Calculated properties

Task: estimate the HSE06 result for Ag2Te2Se in C2/m (remark: without LO-TO splitting).
Answer: highest zone-center phonon frequency 201 cm-1

Task: estimate the PET-OMAD-S (machine-learned potential) result for SnMg<sub>6</sub>O<sub>8</sub> in Fm-3m.
Answer: longitudinal speed of sound in a polycrystal 7.767 km/s, transverse speed of sound in a polycrystal 4.677 km/s and elastic Debye temperature 704.5 K

Q: What does HSE06+D3(BJ) give for H<sub>2</sub>Mg<sub>2</sub>O<sub>3</sub> in P-3m1?
A: The formation energy is -2.13 eV/atom.

Q: What does r²SCAN give for Ir<sub>4</sub>EuSrGe<sub>4</sub> in Cmmm?
A: The net magnetic moment is 0.69 μB/atom.

Task: estimate the MACE-MPA-0+D3(BJ) (machine-learned potential) result for W<sub>2</sub>HgZn<sub>3</sub>O<sub>8</sub> in P1.
Answer: volume 14.6 Å³/atom

Q: What does r²SCAN give for Y2BiO2 in I4/mmm (+4.5% uniaxial strain along [100], other dimensions held)?
A: The calculated band gap is 0.00 eV.
Measurements on unstrained Y2BiO2 (I4/mmm) find a band gap of 0 eV (a metal, no gap).

Q: What does r²SCAN give for Mg3BN3 in P4/mmm (remark: without LO-TO splitting)?
A: The highest zone-center phonon frequency is 1778 cm-1.

Q: What does PET-OMAD-S+D3(BJ) (machine-learned potential) give for AuNaSe in F-43m?
A: The longitudinal speed of sound in a polycrystal is 3.246 km/s, the transverse speed of sound in a polycrystal is 1.592 km/s and the elastic Debye temperature is 194.6 K.

Q: What does r²SCAN give for Cs<sub>2</sub>SCl<sub>6</sub> in Fm-3m?
A: The hole mass (harmonic mean over directions) is 2.634 m_e.

Q: What does LDA give for LiTiTe2 in P-3m1?
A: The density of states within about 0.2 eV of the Fermi level is 0.675 states/eV per atom, the mean Fermi velocity is 3.209 10⁵ m/s and the largest spin moment on one atom is 0.000 μB.

Q: What does LDA give for W3P2N in R32?
A: The density of states within about 0.4 eV of the Fermi level is 0.546 states/eV per atom and the energy of mixing from WN and WP in the P-6m2 structure is 237.1 meV/atom.

Task: estimate the r²SCAN+rVV10 result for ordered VS<sub>0.5</sub>Te<sub>1.5</sub> in P-3m1.
Answer: density of states within about 0.4 eV of the Fermi level 0.323 states/eV per atom, spin polarisation near the Fermi level 35.45 % and largest spin moment on one atom 1.186 μB